When the etch step (*Si)GeI3 + H(g) → *Si• + GeHI3(g) (H• breaking the last Ge-Si back bond, from the Ge side) on Si(111) terminated with one H per outermost Si atom (lateral cell area of 1.15 nm²) is calculated with transition-state theory on RPBE//r2SCAN+rVV10 (remark: r2SCAN+rVV10 missed its lab check on barriers; semilocal DFT tends to lower or remove radicals' barriers), the base-10 logarithm of the forward rate per unoccupied site in s⁻¹, from the gas at 1 Torr, 25 °C is 0.3, the base-10 logarithm of the forward rate per unoccupied site in s⁻¹, from the gas at 1 Torr, 250 °C is 2.5 and the base-10 logarithm of the forward rate per unoccupied site in s⁻¹, from the gas at 1 Torr, 600 °C is 3.6. We ran transition-state theory on HSE06-D3(BJ)//r2SCAN+rVV10 with a CCSD(T) cluster correction on the etch step (*O)SiF3 + H2O(g) → *OH + SiF3(OH)(g) (H2O breaking the last Si-O back bond) on SiO2(101) surface in the α-cristobalite phase with a silanol number of 4.9 OH/nm² (single silanols) (periodic slab with a lateral area of 1.63 nm²) (remark: r2SCAN+rVV10 missed its lab check on barriers) and found that its log10 of the forward rate per vacant site (s⁻¹) from the gas at a reactant partial pressure of 1 Torr and 25 °C is -14.3, its log10 of the forward rate per vacant site (s⁻¹) from the gas at a reactant partial pressure of 1 Torr and 250 °C is -7.7, its log10 of the forward rate per vacant site (s⁻¹) from the gas at a reactant partial pressure of 1 Torr and 600 °C is -4.1, its decadic logarithm of the barrier-crossing rate constant in s⁻¹ from the adsorbed state at 25 °C is -11.3, its decadic logarithm of the barrier-crossing rate constant in s⁻¹ from the adsorbed state at 250 °C is -1.4 and its decadic logarithm of the barrier-crossing rate constant in s⁻¹ from the adsorbed state at 600 °C is 3.8. When the etch step (*Si)2(*SiH)GeH + HF(g) → (*Si)2GeHF + *SiH2 (HF breaking the Ge-Si dimer bond) on Si0.5Ge0.5(100)-(2×1), with one H on each dimer atom (at a site where one Ge atom starts bonded to H at 1.54, Si at 2.40, Si at 2.41, Si at 2.44 Å, 1.22 nm² cell) is calculated with transition-state theory on rev-vdW-DF2//r2SCAN+rVV10 (remark: r2SCAN+rVV10 missed its lab check on barriers; one random arrangement of the alloy), the base-10 logarithm of the forward rate per unoccupied site in s⁻¹, from the gas at 1 Torr, 25 °C is -17.3, the base-10 logarithm of the forward rate per unoccupied site in s⁻¹, from the gas at 1 Torr, 250 °C is -8.4, the base-10 logarithm of the forward rate per unoccupied site in s⁻¹, from the gas at 1 Torr, 600 °C is -3.6 and the common logarithm of the elementary-step rate constant in s⁻¹ at 25 °C, referenced to the adsorbed state is -10.2. When the reaction H(g) + CH3* → CH4(g) (abstraction by a radical) at a surface Si atom on otherwise H-covered 4H-SiC(0001) (a neighbouring Si bears H, 0.98 nm² cell) is calculated with transition-state theory on HSE06-D3(BJ)//r2SCAN+rVV10 with a ωB97M-V cluster correction (remark: r2SCAN+rVV10 missed its lab check on barriers), the log10 of the rate in s⁻¹ per unoccupied site for gas-phase reactant at 1 Torr crossing the barrier at 1100 °C is 1.4, the log10 of the rate in s⁻¹ per unoccupied site for gas-phase reactant at 1 Torr crossing the barrier at 1350 °C is 2.1 and the log10 of the rate in s⁻¹ per unoccupied site for gas-phase reactant at 1 Torr crossing the barrier at 1600 °C is 2.7. When the etch step (*N)2SiF2 + H2O(g) → (*N)SiF2(OH) + *NH (H2O breaking the Si-N back bond; once the site has reacted with 1 HF; the site also has a dative bond to *NH2) on β-Si3N4(0001) with a mixed termination of 6.0 OH nm⁻² and 6.0 NH nm⁻² (periodic slab with a lateral area of 1.50 nm²) is calculated with transition-state theory on RPBE//r2SCAN+rVV10 (remark: r2SCAN+rVV10 missed its lab check on barriers; the surface is metastable, as it has a lower form), the log10 of the forward rate per vacant site (s⁻¹) from the gas at a reactant partial pressure of 1 Torr and 250 °C is -7.3, the log10 of the forward rate per vacant site (s⁻¹) from the gas at a reactant partial pressure of 1 Torr and 600 °C is -3.8, the decadic logarithm of the barrier-crossing rate constant in s⁻¹ from the adsorbed state at 25 °C is -9.3, the decadic logarithm of the barrier-crossing rate constant in s⁻¹ from the adsorbed state at 250 °C is -0.2 and the decadic logarithm of the barrier-crossing rate constant in s⁻¹ from the adsorbed state at 600 °C is 4.7. We ran transition-state theory on HSE06-D3(BJ)//r2SCAN+rVV10 on the etch step (*Ge)3GeH + HBr(g) → (*Ge)2GeHBr + *GeH (HBr breaking the Ge-Ge back bond) on Ge(111) with a single hydrogen atom chemisorbed on each first-layer germanium atom (periodic slab with a lateral area of 1.25 nm²) (remark: r2SCAN+rVV10 missed its lab check on barriers) and found that its log10 of the forward rate per vacant site (s⁻¹) from the gas at a reactant partial pressure of 1 Torr and 25 °C is -21.3, its log10 of the forward rate per vacant site (s⁻¹) from the gas at a reactant partial pressure of 1 Torr and 250 °C is -10.8, its log10 of the forward rate per vacant site (s⁻¹) from the gas at a reactant partial pressure of 1 Torr and 600 °C is -5.0, its decadic logarithm of the barrier-crossing rate constant in s⁻¹ from the adsorbed state at 25 °C is -15.3 and its decadic logarithm of the barrier-crossing rate constant in s⁻¹ from the adsorbed state at 250 °C is -3.4. When the ligand transfer O* + COCl2 → O-COCl* + Cl*, which hands Cl to a top Mo atom (originally bonded to 6 O) on clean α-MoO3(010) (lateral cell area of 1.29 nm²) is calculated with transition-state theory on ωB97M-V//r2SCAN+rVV10 (remark: not checked against measurements; the slab may be too thin), the base-10 logarithm of the forward rate per unoccupied site in s⁻¹, from the gas at 1 Torr, 150 °C is -20.2, the base-10 logarithm of the forward rate per unoccupied site in s⁻¹, from the gas at 1 Torr, 250 °C is -16.1, the base-10 logarithm of the forward rate per unoccupied site in s⁻¹, from the gas at 1 Torr, 350 °C is -13.3, the common logarithm of the elementary-step rate constant in s⁻¹ at 150 °C, referenced to the adsorbed state is -12.6, the common logarithm of the elementary-step rate constant in s⁻¹ at 250 °C, referenced to the adsorbed state is -7.9 and the common logarithm of the elementary-step rate constant in s⁻¹ at 350 °C, referenced to the adsorbed state is -4.7.